{"compound": "Y₈Bi₃AsTe₄", "space_group": "R3̄m", "method": "r2SCAN+rVV10", "abs(CQ) for As [MHz]": 8.98, "highest nuclear quadrupole resonance frequency of arsenic [MHz]": 4.49}
{"compound": "La₂Pd₃CuSn₄", "space_group": "P4̄m2", "method": "DFT-r2SCAN", "abs(CQ) for Cu [MHz]": 3.85, "highest nuclear quadrupole resonance frequency of copper [MHz]": 1.93}
{"compound": "CuGa₂Se₃S", "space_group": "P1", "method": "DFT-r2SCAN", "abs(CQ) for S [MHz]": 15.9, "highest nuclear quadrupole resonance frequency of sulfur [MHz]": 8.46}
{"compound": "Na3Sc3PuS8", "space_group": "R-3m", "method": "DFT-r2SCAN", "abs(CQ) for Sc [MHz]": 3.81, "highest nuclear quadrupole resonance frequency of scandium [MHz]": 0.816}
{"compound": "Sr₂MgPd₄Ge₃", "space_group": "P4̄m2", "method": "DFT-r2SCAN", "abs(CQ) for Mg [MHz]": 3.45, "highest nuclear quadrupole resonance frequency of magnesium [MHz]": 1.04}
{"compound": "Cs₂TaNiS₄", "space_group": "Fddd", "method": "r2SCAN+rVV10", "abs(CQ) for Ni [MHz]": 68.3, "highest nuclear quadrupole resonance frequency of nickel [MHz]": 34.3, "EFG tensor eigenvalue Vzz for Ta [×10²¹ V/m²]": -20.9, "asymmetry parameter η of the Ta EFG tensor": 0.74, "abs(CQ) for Ta [MHz]": 1604, "highest nuclear quadrupole resonance frequency of tantalum [MHz]": 324}
{"compound": "Rb₂MnCl₄F₂", "space_group": "I4/mmm", "method": "r2SCAN+U+rVV10", "abs(CQ) for Mn [MHz]": 39.4, "highest nuclear quadrupole resonance frequency of manganese [MHz]": 11.8, "EFG tensor eigenvalue Vzz for Cl [×10²¹ V/m²]": 18.5, "asymmetry parameter η of the Cl EFG tensor": 0.02, "abs(CQ) for Cl [MHz]": 36.5, "highest nuclear quadrupole resonance frequency of chlorine [MHz]": 18.2}
{"compound": "Mg₃CoPd₂Sn₃", "space_group": "P6̄2m", "method": "DFT-r2SCAN", "abs(CQ) for Co [MHz]": 98.5, "highest nuclear quadrupole resonance frequency of cobalt [MHz]": 21.1, "EFG tensor eigenvalue Vzz for Pd [×10²¹ V/m²]": 4.90, "asymmetry parameter η of the Pd EFG tensor": 0.02, "abs(CQ) for Pd [MHz]": 78.3, "highest nuclear quadrupole resonance frequency of palladium [MHz]": 23.5}
{"compound": "HfNi₉Al₂", "space_group": "P4/mmm", "method": "DFT-r2SCAN", "abs(CQ) for Al [MHz]": 0.170, "highest nuclear quadrupole resonance frequency of aluminum [MHz]": 0.051}
{"compound": "K₂NaCo(CN)₆", "space_group": "P2₁/c", "method": "DFT-r2SCAN", "abs(CQ) for Na [MHz]": 0.426, "highest nuclear quadrupole resonance frequency of sodium [MHz]": 0.216, "EFG tensor eigenvalue Vzz for Co [×10²¹ V/m²]": -0.27, "asymmetry parameter η of the Co EFG tensor": 0.32, "abs(CQ) for Co [MHz]": 2.70, "highest nuclear quadrupole resonance frequency of cobalt [MHz]": 0.572}
{"compound": "Ca₂Ir₄Ge₃Sb", "space_group": "P4̄m2", "method": "DFT-r2SCAN", "abs(CQ) for Sb [MHz]": 180, "highest nuclear quadrupole resonance frequency of antimony [MHz]": 54.1}
{"compound": "Pt₃CuZn", "space_group": "C2/c", "method": "DFT-r2SCAN", "abs(CQ) for Zn [MHz]": 8.03, "highest nuclear quadrupole resonance frequency of zinc [MHz]": 2.40}
{"compound": "Nb₂NiSn", "space_group": "P4/mmm", "method": "DFT-r2SCAN", "abs(CQ) for Ni [MHz]": 10.7, "highest nuclear quadrupole resonance frequency of nickel [MHz]": 5.34, "EFG tensor eigenvalue Vzz for Sn [×10²¹ V/m²]": -12.1, "asymmetry parameter η of the Sn EFG tensor": 0.00}
{"compound": "SrScPt₂Cu", "space_group": "I4̄m2", "method": "DFT-r2SCAN", "abs(CQ) for Sc [MHz]": 10.7, "highest nuclear quadrupole resonance frequency of scandium [MHz]": 2.29, "EFG tensor eigenvalue Vzz for Cu [×10²¹ V/m²]": -1.37, "asymmetry parameter η of the Cu EFG tensor": 0.00, "abs(CQ) for Cu [MHz]": 7.30, "highest nuclear quadrupole resonance frequency of copper [MHz]": 3.65}
{"compound": "La2TiRh3As4", "space_group": "P-4m2", "method": "DFT-r2SCAN", "abs(CQ) for Ti [MHz]": 7.35, "highest nuclear quadrupole resonance frequency of titanium [MHz]": 1.57}
{"compound": "Ti₂Ta₂C₃", "space_group": "C2/m", "method": "DFT-r2SCAN", "abs(CQ) for Ta [MHz]": 1357, "highest nuclear quadrupole resonance frequency of tantalum [MHz]": 290}